At the DFT (PBEsol) level, a neutral Ga vacancy (V_Ga) (site 2 of 6) in Ga6Al2N5P3 (#6) (32-atom supercell) (remark: doubtful: the moment doesn't fit the electron count, so bands are partly filled on this k-mesh) shows a net spin magnetisation per cell of 1.441 μB and a maximum spin magnetic moment on a single atom of 0.313 μB.

At the rigid-ion Morse (force field) level, a SrZnO2(100) slab (#62) (8.7-Å-thick slab) (remark: doubtful: the cells may differ in a second way, such as a distortion that only some of them made, so their differences needn't come from the stated change) shows a surface energy σ of 1.34 J/m^2.

At the HISS level, the (100) surface of La3Fe2N3P2 (I4/mmm) (3.8 Å film) shows a maximum spin magnetic moment on a single atom of 2.972 μB.

At the GW (G0W0@r2SCAN) level, P substituting for N (P_N) (site 5 of 8) in YSc3Al4N8 (#8) (12.5% P-doped) shows a calculated largest energy gap near the Fermi level of 2.139 eV and a calculated energy of the lowest unoccupied state relative to the highest occupied state of 2.139 eV.

According to r2SCAN+SOC, Zn substituting for Al in Ti6Al2N (P-3m1) (1 in 6) has a near-Fermi-level density of states (DOS, window half-width ≈ 0.4 eV) of 0.917 states/eV per atom.

At the HSE06 hybrid DFT level, an anatase-type TaNO(100) slab (7.8-Å-thick slab) shows a surface energy σ of 0.96 J/m^2.

At the HSE06 hybrid DFT level, a CoCu3Al5(100) slab (#119) (8.0-Å-thick slab) shows a magnetic moment per atom of 0.13 μB/atom.

According to DFT (PBEsol), the (11-20) surface of CoPdSi4 (R-3m) (7.7 Å film) has a calculated bandgap of 0.00 eV.

At the r2SCAN meta-GGA level, the (010) surface of FePd2Ni6 (C2/m) (5.3 Å film) shows a near-Fermi-level density of states (DOS, window half-width ≈ 0.2 eV) of 1.067 states/eV per atom, a spin polarisation of the electronic states near the Fermi level of -73.62 % and a maximum spin magnetic moment on a single atom of 3.424 μB.

At the r2SCAN meta-GGA level, the (100) surface of NaAcPb2S4 (I4/mmm) (5.9 Å film) shows a CBM depth below vacuum of 2.16 eV.

According to r2SCAN meta-GGA, VCr6 (#12) has a V/N of 11.5 Å³ per atom.

According to BEEF-vdW, Cd substituting for Sn in Ti3Sn (Pm-3m) (1 in 8) has a ΔE_sub of 1.13 eV.

According to HSE06 hybrid DFT, Ga substituting for Ge (site 1 of 2) in SrLaRu2Ge2 (P4mm) (1 in 8) has a ΔE_sub of 0.45 eV.

According to HSE06 hybrid DFT, a PtPd4Cu4(001) slab (#139) (3.7-Å-thick slab) has a near-Fermi-level density of states (DOS, window half-width ≈ 0.2 eV) of 0.560 states/eV per atom.

According to MACE-MPA-0 (machine-learned potential), the (101) surface of Ti4CoPd (P4/mmm) (11.4 Å film) has a surface energy σ of 2.10 J/m^2.

According to optB88-vdW, Au5Ag4 (#139) has a near-Fermi-level density of states (DOS, window half-width ≈ 0.4 eV) of 0.283 states/eV per atom.